DFT results

When Ge3 La1 V1 [P6_3/mmc, #194] is calculated with r²SCAN, the compression modulus is 90 GPa.
We ran r2SCAN+rVV10 on Ge1 La1 O1 Ru1 [P4/nmm, #129] and found that its compression modulus is 96 GPa.
When PTO (PbTiO3) [P2/c, #13] is calculated with r²SCAN, the compression modulus is 48 GPa. In experiments on PbTiO3 (tetragonal perovskite, P4mm), the bulk modulus is 88 GPa (single crystal, Brillouin light scattering).
We ran r²SCAN on Na2UW2O10 [P-1] and found that its compression modulus is 60 GPa.
When Cl3 La2 N1 [Ibam, #72] is calculated with r²SCAN, the compression modulus is 46 GPa.
We ran r²SCAN on Al5 Ru6 Ti1 [Cmmm, #65] and found that its compression modulus is 223 GPa.
We ran r2SCAN+rVV10 on Au1 Bi1 S2 [R-3m, #166] and found that its compression modulus is 55 GPa.
When Ti2WC3 [C2/m] is calculated with r²SCAN, the compression modulus is 306 GPa.
We ran r²SCAN on Co1 Rh1 Sc1 Zr1 [F-43m, #216] and found that its compression modulus is 141 GPa.
When Nb1 Ru5 [Cmmm, #65] is calculated with r²SCAN, the compression modulus is 293 GPa.
We ran r²SCAN on Au3 Ga4 In1 La2 [P-4m2, #115] and found that its compression modulus is 94 GPa.
We ran r2SCAN+rVV10 on Ca4 Ge1 Se5 [I4, #79] and found that its compression modulus is 52 GPa.
We ran r²SCAN on Al1 Co2 [Cmmm, #65] and found that its compression modulus is 186 GPa.
We ran r²SCAN on Al3 Au4 Cu1 Sr2 [P-4m2, #115] and found that its compression modulus is 82 GPa.
When Zr3Ru [P4/mmm] is calculated with r²SCAN, the compression modulus is 123 GPa.
We ran r²SCAN on B3 Ca1 H1 O6 [Pna2_1, #33] and found that its compression modulus is 105 GPa.